Computed values

We ran GGA-PBEsol on Cs₂HfF₄Br₂ (C2/m, #12) (remark: doubtful) and found that its mean electron effective mass is 0.83 m_e.